Simulation summary

With r²SCAN, we obtain for cobalt incorporated on the titanium sublattice (CoTi) in ordered Zr₀.₅Ti₀.₅Te₂ (No. 10) (1 out of 4) a DOS near EF (about ±0.4 eV) of 0.334 states/eV per atom.